First-principles data

compound & symmetry & system & theory & formation energy [eV] \\
\hline
In4Al2P3As3 & R3 & neutral P vacancy, 24-atom cell, from the pure elements & PET-MAD-S 1.6 (machine-learned potential) & 3.2 \\